With r²SCAN, we obtain for LiBa2Sn6 (Cmmm, No. 65) a formation energy per atom of -0.4 eV atom⁻¹.
Calculations on ZnGaON (Pmc2_1, No. 26) with phonons at Γ and the response to a field (r2SCAN) yield an ε_static as supplied to AMSET of 10.4 and an effective polar-mode energy E_po of 68 meV.
With HSE06, with r2SCAN's spin-orbit correction, we obtain for Hg3ZrS2Cl6 (P2_1/c, No. 14) (wavelength: 266, thickness: 1000, diameter: 30, bias: 2, gap: HSE06, bands: hse06) a theoretical band gap energy E_g of the photodiode material of 3.90 eV.
With r²SCAN, we obtain for ZnBe3Te4 (I-42m, No. 121) a crystallographic density D_x of 5.20 g cm⁻³, a formation energy ΔE_cp relative to the most competing phases of 10 meV/atom and an atomization energy per atom of 3.22 eV atom⁻¹.
With Meep, on r2SCAN, we obtain for Sc6VO12 (R-3, No. 148) a WGP extinction ratio at 193 nm of 35.7 dB and a wire-grid polarizer transmittance at 193 nm of 26 %.
Calculations on Mg2SnSiP4 (I-4, No. 82) with perturbation theory (r2SCAN) yield an ε_∞ (AMSET input) of 8.0.
Calculations on Al2SiS (I-42d) (temperature: 300, mass of: S, mass: 79.0) with Boltzmann equation in r2SCAN, with S's mass set to 79 yield a relative coherence contribution to the lattice thermal conductivity at room temperature (BTE, r2SCAN, one element's mass changed) of 0.78 %, a four-phonon scattering fraction for heat-carrying modes at room temperature from the Boltzmann transport equation with r2SCAN and an altered atomic mass for one element of 7.5 %, a mean free path above which phonons carry half of the heat at room temperature (Boltzmann transport equation, r²SCAN, altered mass for one element) of 98.9 nm, a BTE-calculated LTC along the a axis at room temperature using r2SCAN with one element assigned a different mass of 20.25 W/(m K), a b-axis lattice thermal conductivity at room temperature (BTE, r2SCAN) with the atomic mass of one element changed of 20.25 W/(m K) and a phonon thermal conductivity in the c direction at room temperature from the BTE with r2SCAN force constants and one element assigned a different mass of 19.01 W/(m K).
With r2SCAN+U, we obtain for the (11-20) surface of TbFeO3 (R-3) a γ_surf of 1.1 J m⁻².
Calculations on AgCuHgSnTe4 (I-4, No. 82) with r²SCAN yield a r2SCAN BTE mean free path Λ_50 at 50% thermal conductivity accumulation at room temperature of 134.2 nm and a τ_4ph⁻¹/τ_tot⁻¹ for heat-carrying modes (r2SCAN-BTE, T = 300 K) of 24.0 %.
With r²SCAN, we obtain for Ba2SrB18 (P4/mmm, No. 123) a bulk modulus of 151 GPa.
Calculations on Tb2PbTe (R-3m) (temperature: 300) with Boltzmann equation in r2SCAN (remark: without scattering by electrons; metallic, and in good metals electrons carry most of the heat; the lattice part leaves out scattering by electrons, so may be too high) yield an orientation-averaged phonon thermal conductivity at room temperature from r²SCAN Boltzmann transport calculations of 9.86 W/(m K), a r2SCAN phonon thermal conductivity κ_ph in the direction of poorest heat conduction at room temperature of 9.35 W/(m K) and a κ_ph anisotropy ratio (max/min, 300 K, r2SCAN-BTE) of 1.08.
With r2SCAN+U, we obtain for SrMnO2Br (Cmcm, No. 63) a G-modulus of 26 GPa and an E of 66 GPa.
Calculations on Hf2Bi (C2/m, No. 12) with r2SCAN+rVV10 yield a bulk modulus of 107 GPa.
Calculations on calcite-type scandium borate with DD-RSH-CAM yield a theoretical band gap of 8.4 eV.
With r2SCAN+rVV10, we obtain for Sr3CeS7 (Imm2, No. 44) a r2SCAN-BTE phonon thermal conductivity at room temperature, maximised over all directions of 3.15 W/(m K).
Calculations on Ta3Se2 (I4/mmm, No. 139) with vdW-DF3-opt2 yield a crystallographic density D_x of 12.06 g cm⁻³, a formation energy ΔE_cp relative to the most competing phases of 31 meV/atom and an electronic density of states at the Fermi level N(E_F) of 0.42 per eV per atom.
With r²SCAN, we obtain for Ta6Fe7 mu phase a maximum local magnetic moment of 2.60 Bohr magnetons, a volume magnetization μ_0M of 0.00 T, a magnitude of the spin polarisation P at the Fermi energy of 0.00 % and a magnetic energy difference ΔE = E_other − E_FM (lowest-energy other order) of -16 meV per magnetic atom.
With r2SCAN, harmonic, we obtain for Zr5Ga2C3 (R-3m, No. 166) (element: Ga) a one-dimensional root-mean-square displacement of gallium at 298 K from r2SCAN of 0.135 Å.
Calculations on Ba7Bi3O2 (I4/mmm) with r2SCAN+rVV10 yield a minimum plasma frequency over all directions of 1.14 eV, a largest principal plasma frequency of 2.03 eV, an ω_p (E ∥ a) of 2.03 eV, a b-axis plasma energy ħω_p of 2.03 eV, a c-axis plasma frequency of 1.14 eV and an rms electron velocity at the Fermi level of 3.26 10⁵ m/s.
With revTPSS, we obtain for MgCoNi (Imma, No. 74) a mean atomic volume of 13 Å3/atom.
Calculations on Fe7Co4Ga (P4/mmm, No. 123) with r²SCAN yield a magnetic moment per atom of 2.1 μB per atom.
Calculations on YAgBi2 (P4/nmm, No. 129) with r²SCAN yield a bulk resistivity at room temperature of 23 micro-ohm cm.
With Meep, on r2SCAN with the gap of HSE06, we obtain for AlSbO3 (R-3, No. 148) an efficiency η of a metalens zone (λ = 365 nm) of 61.6 %.
Calculations on Sc4SeS5 (C2/m, No. 12) with r²SCAN yield a crystallographic density D_x of 3.14 g cm⁻³, a formation energy ΔE_cp relative to the most competing phases of 95 meV/atom and an atomization energy per atom of 5.41 eV atom⁻¹.
Calculations on Ti6Ge5 (Ibam, No. 72) with r²SCAN yield a bulk modulus of 139 GPa.
Calculations on Li2CuSn2(100) (I4_1/amd, No. 141) with r2SCAN+rVV10 yield a γ_surf of 1.0 J m⁻².
Calculations on Ca4GdSe5 (I4/mmm, No. 139) with r²SCAN yield a G-modulus of 38 GPa and an E of 94 GPa.
Calculations on the (150) surface of CaRhAs2 (Cmcm) with r2SCAN+rVV10 yield an E_vac − E_F of 4.2 eV.
Calculations on the (10-13) surface of Li2Ni3Zn4 (P-3m1) (no spin) with r²SCAN yield an E_vac − E_F of 4.2 eV.
With the Bethe-Salpeter equation for an X-ray absorption spectrum (on r2SCAN's bands), we obtain for cubic La2O3 (Ia-3) a σ_abs at the first O K-edge XAS peak (BSE) of 1.76 Mb.
With r²SCAN, we obtain for YCu3Te3 (R-3, No. 148) a bulk modulus of 52 GPa.
Calculations on FeTiO3 (ferrous titanate) (Cc, No. 9) with r2SCAN+U, with HSE06's ε∞ yield a static dielectric constant κ of 25.